Calculated properties

- low quartz (SiO2), (B_Si + H_i) complex, charge -1, spin 1/2, about C1 symmetry, nucleus: O with 1 B at 1.47 Å and 1 Si at 1.58 Å, 2.21 Å from the atom with the most spin: r²SCAN on HSE06 geometries (remark: this charge is never the stable one; in a test radical the isotropic part was over 25% off the all-electron value) ¹⁷O isotropic hyperfine coupling constant -23.6 MHz, ¹⁷O axial hyperfine parameter b with A∥ = a + 2b -8.12 MHz
- monoclinic HfO2 [P21/c], (Al_Hf + F_O) complex, charge +1, spin 1/2, on the O site with 3 Hf at a mean 2.08 Å, about C1 symmetry, nucleus: O with 3 Hf at 2.05 to 2.15 Å, 2.67 Å from the atom with the most spin: r²SCAN on HSE06 geometries (remark: a lower, rearranged state exists; in a test radical the isotropic part was over 25% off the all-electron value) ¹⁷O isotropic hyperfine coupling constant -13.9 MHz, ¹⁷O axial hyperfine parameter b with A∥ = a + 2b -14.1 MHz
- α-Al2O3 [R-3c], (C_Al + V_Al) complex, charge 0, spin 1, about C1 symmetry, nucleus: O with 4 Al at 1.86 to 2.04 Å, 6.26 Å from the atom with the most spin: HSE06 (remark: the ground state is unsure) ¹⁷O isotropic hyperfine coupling constant -13.7 MHz, ¹⁷O axial hyperfine parameter b with A∥ = a + 2b -11.1 MHz, ¹⁷O nuclear quadrupole coupling e²Qq/h 3.16 MHz, η 0.59, local spin population from Voronoi analysis 0.126 electrons, s-projected spin magnetization within the atom's PAW sphere 0.004 electrons